First-principles data

crystal & space group & theory & magnetic moment [μ_B/atom] \\
\hline
RbMo3S3 & P6_3/m, #176 & DFT-r2SCAN & 0.0 \\
Cs$_3$Zr$_4$Se$_8$ & R3m, #160 & r2SCAN+rVV10 & 0.0 \\
Li$_8$Pb$_3$ & R$\bar{3}$m, #166 & DFT-r2SCAN & 0.0 \\
Bi$_4$HgS$_2$I$_2$ & C2/m, #12 & r2SCAN+D4 & 0.0 \\
SrGaN & P4/nmm, #129 & DFT-r2SCAN & 0.0 \\
CsLaTiO$_4$ & P4/nmm, #129 & DFT-r2SCAN & 0.0 \\
AuSbTe & C2/m, #12 & r2SCAN+D4 & 0.0 \\
Sc3CuN & R-3c & r2SCAN+rVV10 & 0.0 \\